Computed values

Within r²SCAN, B bound to a monovacancy in W (space group Im-3m) (B next to 5 W) is found to have a shortest B-W interatomic distance of 2.36 angstrom and a distance from B to the nearest ideal W lattice site (vacant) of 0.77 angstrom.